Computed values

Compound & Case & Method & Remark & Residual resistivity of the spin channel parallel to the starting moments [uOhm cm] & Channel-resolved ρ_0, spin antiparallel to the initial moments [uOhm cm] \\
\hline
a-Co50Ta50 & quenched melt, moments initialised ferromagnetically, phonons neglected & PBEsol + Kubo-Greenwood & this method missed its lab check on glasses; a learned potential made the glass & 280 & 290 \\